crystal & space group & system & method & remark & substitution energy [eV] \\
\hline
InB2PAs2 & P3m1 & C substituting for B (next to 4 As), 1 in 8 & PET-OMAD-S (machine-learned potential) & - & 2.65 \\
FeCoNi & I4mm & Al$_{\mathrm{Co}}$ center, on 1 of 9 sublattice sites & r2SCAN & doubtful: it includes the strain energy of another functional's geometry & -0.90 \\
TiSi & Cmmm & Nb substituting for Ti, under +1.2% of biaxial strain in the (100) plane, 1 in 16 & PBE & doubtful: it includes the strain energy of another functional's geometry & 0.42 \\
GeSc$_2$Te$_4$ & I$\bar{4}$m2 & Ga$_{\mathrm{Ge}}$ center, on 1 of 5 sublattice sites & PBEsol & - & -0.09 \\
magnesium antimonide & P$\bar{3}$m1 & In$_{\mathrm{Mg}}$ center (7-fold site), on 1 of 18 sublattice sites & PBE+D3 & doubtful: it includes the strain energy of another functional's geometry & 0.82 \\
ScZnInO$_4$ & R3m & Al$_{\mathrm{Zn}}$ center, on 1 of 4 sublattice sites & PBEsol & - & -2.61 \\
Si3C2Ge & P21 & P substituting for Ge, 1 in 4 & PBEsol & - & -0.53 \\
Nb$_2$CP MAX phase & - & O$_{\mathrm{C}}$ center, on 1 of 8 sublattice sites & PBEsol & - & -1.18 \\
ordered In$_{0.25}$Ga$_{0.75}$Se & P3m1 & Sn$_{\mathrm{In}}$ center (site 2 of 2), on 1 of 6 sublattice sites & PBE+D3(BJ) & - & 1.11 \\
ordered Cd$_{0.5}$Zn$_{0.5}$Te & P3m1 & Al$_{\mathrm{Zn}}$ center, +1.5% (0001) epitaxial strain, dopant fraction 1/9 & PBEsol & doubtful & 0.81 \\
Ge$_9$Si$_5$ & Cm & As$_{\mathrm{Si}}$ center (site 2 of 5), on 1 of 15 sublattice sites & PBE & doubtful: it includes the strain energy of another functional's geometry & 0.51 \\
alumina & R3m & Zn$_{\mathrm{Al}}$ center (6-fold site), on 1 of 14 sublattice sites & PBEsol & - & 5.38 \\
ordered RuBr$_{1.5}$I$_{1.5}$ & Amm2 & Se$_{\mathrm{I}}$ center (site 2 of 2), on 1 of 12 sublattice sites & PBE+D3(BJ) & - & 0.51 \\
zinc sulfide & Cm & Cl$_{\mathrm{S}}$ center (site 4 of 5), on 1 of 15 sublattice sites & PET-OMat-S (machine-learned potential) & - & 0.66 \\
ZrNbN$_2$ & P$\bar{3}$m1 & Se$_{\mathrm{N}}$ center (next to 6 Nb), on 1 of 16 sublattice sites & PET-OMat-S (machine-learned potential) & - & 4.10 \\
HfSnO4 & Cmmm & F substituting for O (next to 1 Hf and 2 Sn), 1 in 16 & PBEsol & - & 0.57 \\
HfTa$_2$C$_3$ & P$\bar{3}$m1 & Mn$_{\mathrm{Ta}}$ center, on 1 of 8 sublattice sites & PBE & - & 2.70 \\
ordered Cd$_{0.5}$Hg$_{0.5}$Se$_{0.25}$Te$_{0.75}$ & P3m1 & I$_{\mathrm{Se}}$ center, on 1 of 4 sublattice sites & PBE & doubtful: it includes the strain energy of another functional's geometry & -0.20 \\
ordered Si$_{0.5}$Ge$_{0.5}$ & P2$_1$/m & As$_{\mathrm{Ge}}$ center (next to 3 Ge and 1 Si), in-plane biaxial strain of -1.2%, (001) orientation (pseudocubic {110}), 1-in-16 substitution & PBE & - & 0.52 \\
η2-AlCu & C2/m & Sn$_{\mathrm{Al}}$ center (next to 6 Al and 6 Cu), on 1 of 15 sublattice sites & PBEsol & - & 1.25 \\
Mo$_3$GeSi$_5$ & Fmm2 & Sb$_{\mathrm{Si}}$ center (next to 3 Ge, 5 Mo and 2 Si), on 1 of 15 sublattice sites & r²SCAN+SOC & doubtful: it includes the strain energy of another functional's geometry & 2.30 \\
silicon carbide & Cm & N$_{\mathrm{C}}$ center (next to 2 C and 2 Si), on 1 of 15 sublattice sites & PET-OMat-S (machine-learned potential) & - & -0.88 \\
BiSb$_3$Te$_6$ & - & Br$_{\mathrm{Te}}$ center (site 1 of 6) in a sheet, on 1 of 12 sublattice sites & PBEsol & doubtful: it includes the strain energy of another functional's geometry & -0.17 \\
ordered In$_{0.75}$Ga$_{0.25}$P$_{0.5}$As$_{0.5}$ & R3m & Se$_{\mathrm{As}}$ center (next to 3 Ga and 1 In), on 1 of 8 sublattice sites & r²SCAN+SOC & doubtful: it includes the strain energy of another functional's geometry & 0.31 \\